[PET-OMAD-S (machine-learned potential)] K4AgAuSbAs (space group Cm), +1.5% biaxial strain in the (001) plane, other dimensions held: ΔE vs. the undeformed cell = 1.942 meV atom⁻¹, average in-plane normal stress (+ tensile, − compressive) = 0.650 GPa